Computed values

K3Mo2O7I in P6_3/mmc by HSE03 → calculated smallest direct gap 3.633 eV
ruthenium diphosphide in Pnnm, with the lattice vectors of FeP2 by WC (remark: doubtful: the gap is so narrow that the bands may be crossed or inverted) → calculated smallest direct gap 1.108 eV
Cu2ScAlO4 in C2/m, with the lattice vectors of Cu2InAlO4 by LDA → calculated smallest direct gap 1.928 eV
Au2InGaO4 in C2/m by LAK → calculated smallest direct gap 0.665 eV
AlB2N2P in Cm, +1% biaxial strain in the (001) plane by PBE+D3(BJ) → calculated smallest direct gap 1.224 eV
Sr2HfSnO6 in P4/m, at a pressure of 12 GPa by GGA-PBE → calculated smallest direct gap 4.598 eV
Sn2CO6 in C222 by HSE06@PBE → calculated smallest direct gap 3.573 eV
HfSi5N8 in R-3m by HSE06@PBE → calculated smallest direct gap 3.265 eV